{"compound": "ZrSi2 grown by thermal ALD on Si-terminated ZrSi2(021) (indexed with c < a < b) from ZrF4 and Si3H8 in sequence", "system": "doses: 10 Pa for 2 s then 100 Pa for 10 s, with 5 s purges", "method": "a mean-field microkinetic model on rev-vdW-DF2 (worse than guessing on published processes)", "remark": "this model missed its lab check; some by-products' volatility is assumed; self-limited growth", "net growth per cycle (GPC) of Si at 400 °C [atoms/nm²]": 3.4, "net growth per cycle (GPC) of Zr at 400 °C [atoms/nm²]": 1.7}
{"compound": "thermal ALD of TiSi on Si-terminated TiSi(210) (axes b < c < a) from Ti(N(CH3)2)3Cp, then SiH3N(CH3)2", "system": "doses: 10 Pa for 2 s then 100 Pa for 10 s, with 5 s purges", "method": "a mean-field microkinetic model on optB88-vdW//rev-vdW-DF2 (worse than guessing on published processes)", "remark": "this model missed its lab check; the model has no sink for the precursor's carbon, so any that stays limits growth; no growth of TiSi, with solid SiC favoured; that may be false, as this functional puts deposition too far uphill", "net growth per cycle (GPC) of Si at 100 °C [atoms/nm²]": 0.00, "net growth per cycle (GPC) of Ti at 100 °C [atoms/nm²]": 0.00, "net growth per cycle (GPC) of Si at 200 °C [atoms/nm²]": 0.00, "net growth per cycle (GPC) of Ti at 200 °C [atoms/nm²]": 0.00, "net growth per cycle (GPC) of Si at 400 °C [atoms/nm²]": 0.00, "net growth per cycle (GPC) of Ti at 400 °C [atoms/nm²]": 0.00}